Crystal  Space group  System  Method  Result
Be2 Cu1 Ga1 S4  I-42m  -  PBEsol  min. optical phonon freq. at Γ (imag. as negative) 125.0 cm-1; average high-frequency dielectric constant 6.736; isotropically averaged refractive index n(λ → ∞) 2.595; birefringence Δn (ne − no) 0.023
As1 Co1 Pd1  F-43m  -  SOGGA  electronic density of states near the Fermi level (within about 0.2 eV) 0.806 states/eV per atom; avg. Fermi velocity vF 3.116 10⁵ m/s; Hill-averaged shear modulus GH 21.19 GPa; polycrystalline Young's modulus (Hill) 61.22 GPa; elastic modulus C11 191.8 GPa; elastic modulus C12 181.4 GPa
Al4 Ge2 La1 Ni1  R-3m  biaxially strained by -1% in the (0001) plane  HSE06  computed energy gap 0.00 eV
Bi1 Sb1 Sc2 Zr2  I4mm  -  PET-OMat-S (machine-learned potential)  compression modulus 79 GPa
Br2 I1 Li1  P63/mmc  uniaxially strained by -1% along [1-100]  revPBE0  computed energy gap 2.50 eV
B2 CoAl  Pm-3m  +3% biaxial strain in the (111) plane, other dimensions held  HSE03  min. optical phonon freq. at Γ (imag. as negative) 289.1 cm-1
N4 Nb2 Ti1 W1  Pmm2  -  PBEsol  min. optical phonon freq. at Γ (imag. as negative) 159.9 cm-1; electron-phonon coupling strength λ 0.182; electron mean free path at 300 K 12.37 nm
SrZn2Ag3  P6/mmm  -  MACE-MPA-0 (machine-learned potential)  elastic modulus C44 25.11 GPa; Poisson's ratio (Voigt–Reuss–Hill average) 0.301; vL (polycrystal) 3.425 km s⁻¹; transverse elastic wave velocity in the polycrystal 1.827 km s⁻¹; Debye temperature (elastic) 219.3 K